crystal	space group	functional	energy of mixing from GaP and GaN in the F-43m structure [meV/atom]
tetragonal Ga$_2$PN	P$\bar{4}$m2, no. 115	DFT-LDA	233.5